Calculated properties

With r2SCAN+rVV10 on rescaled rev-vdW-DF2 geometries, we obtain for Ag in place of one Ta atom 1.2 Å below the Si-terminated TaSi2(10-12) surface (Ag relaxes off the site) (remark: the same calculation in rev-vdW-DF2 missed its lab check on pure metals) a substitution energy (Ag taken from solid Ag, Ta returned to solid Ta) of 2.13 eV and a segregation energy (from the like site 4.2 Å deep, negative if this site is favored) of -1.93 eV. Calculations on the reaction Mo(N(CH3)2)4* + O* → Mo(CH3NCH2)(N(CH3)2)3* + OH* on Mo(110) precovered with 9.1 O per nm² (1.75 nm² cell) with harmonic transition-state theory on r2SCAN+rVV10//rev-vdW-DF2 (remark: the same calculation in rev-vdW-DF2 missed its lab check on clean surfaces' barriers; may be too fast, as any rise to the separated fragments isn't counted) yield a log10 of the forward rate constant in s⁻¹ (200 °C, per site at unit coverages) of 0.6, a log10 of the forward rate constant in s⁻¹ (300 °C, per site at unit coverages) of 2.7 and a log10 of the forward rate constant in s⁻¹ (400 °C, per site at unit coverages) of 4.2. Calculations on the reaction O-H* + SiH3(NiPr2) → O-SiH3* + HNiPr2 (SiH3(NiPr2) = (diisopropylamino)silane) on SiOCH model surface of methylated a-SiO2 (2.8 Si-CH3/nm², 1.4 OH/nm²) (1.45 nm² cell, gas at 10 Pa) with transition-state theory on ωB97M-V//r2SCAN+rVV10 (remark: r2SCAN+rVV10 missed its lab check on sticking probabilities; one patch of a glass that a learned potential made; the slab may have a lower form) yield a log10 of the net rate per site in s⁻¹, ignoring competing reactions (150 °C) of 1.3, a log10 of the net rate per site in s⁻¹, ignoring competing reactions (250 °C) of 0.5, a log10 of the net rate per site in s⁻¹, ignoring competing reactions (350 °C) of 0.0 and a log10 of the net rate per site in s⁻¹, ignoring competing reactions (450 °C) of -0.4. With harmonic transition-state theory on rev-vdW-DF2, we obtain for the reaction CH2N* → HCN* + H* on Co/Si-terminated CoSi(100) (remark: this method missed its lab check on barriers) a log10 of the forward rate constant in s⁻¹ (200 °C) of 5.0, a log10 of the forward rate constant in s⁻¹ (300 °C) of 6.6, a log10 of the forward rate constant in s⁻¹ (400 °C) of 7.7 and a log10 of the backward rate constant in s⁻¹ (300 °C, per site at unit coverages) of 9.4. Calculations on gaseous BMeEt⁻ (singlet, anion of: ethyl(methyl)boron) with ωB97X-D3(BJ) yield a shortest B-C distance (center to ligand) of 1.592 Å, a longest B-C distance (center to ligand) of 1.600 Å and a C-B-C angle of 109 degrees. Calculations on Sb on P's site in zinc-blende GaP (F-43m) (neutral, 1e20 defects/cm³) with PBEsol (partly with r2SCAN force constants) + T-matrix and Boltzmann transport (remark: the same calculation in r2SCAN missed its lab check) yield a mean phonon-defect scattering rate (0.5 THz) of 0.022 ns⁻¹, a mean phonon-defect scattering rate (1 THz) of 0.50 ns⁻¹, a mean phonon-defect scattering rate (1.5 THz) of 6.4 ns⁻¹, a mean phonon-defect scattering rate (2 THz) of 110 ns⁻¹ and a mean phonon-defect scattering rate (3 THz) of 41 ns⁻¹. With a mean-field microkinetic model on optB88-vdW//rev-vdW-DF2 (worse than guessing on published processes), we obtain for [RuCl2(CO)3]2 + N2H4 thermal ALD of Ru on an Ru(0001) substrate (doses: 10 Pa for 2 s then 100 Pa for 10 s, with 5 s purges) (remark: this model missed its lab check; depends on steps whose barriers are unknown; the model has no sink for the precursor's carbon, so any that stays limits growth; self-limited growth) a net Ru growth per cycle (300 °C) of 0.56 atoms/nm². Calculations on V_O near the interface of SiO2 on Si0.5Ge0.5(001), Si0.5Ge0.5 lattice-matched in plane to Si (0.7 Å into the amorphous SiO2 from interface 2, at a site bonded to 2 Si) with HSE06 (remark: one site in one model; the carrier is trapped on other atoms nearby) yield a net spin moment (charge state -2) of 0.00 μB and a shortest distance across the vacancy, Si-Si (charge state -2) of 4.04 Å. With r2SCAN+rVV10//rev-vdW-DF2, we obtain for surface-bound SiI2OCH3 on silicon-terminated NbSi2(10-12) (remark: the same calculation in rev-vdW-DF2 missed its lab check; some starts fell apart, so it may be short-lived) a formation energy (against CH4(g), H2O(g), SiH4(g), HI(g) and H2(g)) of -2.55 eV. With r2SCAN+rVV10, we obtain for tetragonal (P42/nmc) ZrO2 co-doped with Ga on 6.25% and Sc on 6.25% of the cation sites, with compensating vacancies on 3.12% of the O sites (stress-free, one quasi-random Zr28Ga2Sc2O62 cell) a mean Bader charge of Ga of 1.98 e, a mean Bader charge of Zr of 2.69 e, a mean Bader charge of Sc of 2.13 e and a mean Bader charge of O of -1.35 e. Calculations on the aqueous cleavage of the Ge-O bond of Ge(OH)3-OSiH3 (a cluster model of SiGe's oxide) by H2O2 (keeping its O-O bond) (3 further explicit waters, etchant at 1 mol/L, an alternative to the lowest path found, associative path) with PBE0-D3(BJ)/SMD//B3LYP-D4 (remark: this method missed its lab check) yield a Gibbs energy barrier at 25 °C (largest rise from the reactants or any minimum reached first) of 69.5 kJ/mol. With r2SCAN with HSE06 band edges, we obtain for W on Nb's site in B-Nb2O5 (C2/c) (in the growth that favours it most, with chemical potentials relative to the elements of -0.05 eV for W and -2.13 eV for Nb) (remark: not checked against measurements) a formation energy with Fermi level at valence band top (charge +1) of -3.07 eV and a formation energy with Fermi level in mid gap of -1.04 eV.